First-principles data

* Bi₃Sb₂Te in P3̄m1: WC (remark: doubtful: it includes the strain energy of another functional's geometry) E_f 0.0 eV/atom
* AgBr₁₂Ta₂ in P1̄: vdW-DF3-opt2 E_f -1.0 eV/atom
* Mg6LaTi in P4/mmm: r2SCAN (remark: not the ground state) E_f 0.0 eV/atom
* In3GaAsSb3 in R3m: PBEsol E_f -0.1 eV/atom
* AuCuPdSn₂ in P3m1: HSE06 E_f -0.3 eV/atom
* AlIn₅P₆ in P3̄1m: PBEsol E_f 0.0 eV/atom
* N₂TiZr in P3̄m1: LDA E_f -2.1 eV/atom
* F₂PtS₆ in C2/m: LDA (remark: doubtful: it includes the strain energy of another functional's geometry) E_f -0.6 eV/atom
* In₂Mn₃Ti₆Tl in Cmmm: PET-OMat-S (machine-learned potential) E_f -0.2 eV/atom
* CaTe₄Tl₂ in Cccm: r2SCAN E_f -0.6 eV/atom
* CaCdLaAg in P4mm: BEEF-vdW E_f -0.3 eV/atom
* Au₂O₂Sr in I4₁/amd: r2SCAN E_f -1.2 eV/atom
* Ga₄SeTe₅ in P1: PET-OMat-S (machine-learned potential) E_f -0.4 eV/atom
* AsGa₇N₂P₄ in R3m: r²SCAN+rVV10 E_f -0.3 eV/atom
* cubic S₂Ti in Fd3̄m: PBEsol E_f -1.3 eV/atom; vs lab value: S2Ti (hexagonal, P-3m1): formation enthalpy -407.1 kJ/mol (298 K)
* AlHfNb₂ in P4/mmm: r2SCAN E_f -0.1 eV/atom